{"compound": "AgCdAl₈", "space_group": "P4mm, No. 99", "method": "r2SCAN with the coupling to phonons", "Sommerfeld constant γ from r2SCAN [mJ/(mol K²)]": 11.92}